Within r2SCAN+rVV10, the reaction Si3H8(g) → Si2H5* + SiH3* (dissociative adsorption) at neighbouring atoms of two dimers in one row (bare Si and bare Si) on H/Si(001)-(2×1), H-covered everywhere but the reaction site (2.36 nm² cell) is found to have a Si-Si distance at the transition state (a bond that the reaction forms, shorter of two) of 2.89 Å, a Si-Si distance at the transition state (a bond that the reaction forms, longer of two) of 3.06 Å, a Si-Si distance at the transition state (a bond that the reaction breaks) of 2.36 Å and a lower bound on the transition state's imaginary frequency of 163 cm-1.